monoclinic Cs<sub>2</sub>S<sub>3</sub>O<sub>10</sub> in #15; r2SCAN+rVV10; theoretical density: 3.34 g/cc; energy relative to competing phases: 3 meV per atom; E<sub>coh</sub>: 4.31 eV per atom
Pd6SiAs in Pmc21, (100) surface; r2SCAN; surface energy γ: 1.33 J/m^2
tetragonal Nb<sub>4</sub>Si<sub>3</sub>P<sub>5</sub> in #111; r2SCAN; theoretical density: 5.59 g/cc; energy relative to competing phases: 53 meV per atom; E<sub>coh</sub>: 5.43 eV per atom; DOS at the Fermi level: 0.21 per eV per atom
orthorhombic SrCoAl<sub>4</sub> in #63, (010)-oriented surface, NSP calculation; r2SCAN; vacuum work function: 3.88 eV